crystal  system  functional  remark  result
single H atom inserted into amorphous W4N  single-cell value, site of lowest energy, neighbors W (1.87 Å), W (1.87 Å), W (1.94 Å)  DFT-r2SCAN  a learned potential made the glass  vibrational frequency of H in the fixed host (lowest of three modes) 590 cm⁻¹; vibrational frequency of H in the fixed host (middle of three modes) 1299 cm⁻¹; vibrational frequency of H in the fixed host (highest of three modes) 1524 cm⁻¹
saddle point for H migration into the Mo(100) surface  1.3 H/nm², most stable subsurface site at depth ≤ 2.15 Å ↔ most stable site at depth 2.15–4.3 Å  rev-vdW-DF2  -  vibrational frequency of H in the fixed host (lower of two modes across the path) 1278 cm⁻¹; vibrational frequency of H in the fixed host (higher of two modes across the path) 2054 cm⁻¹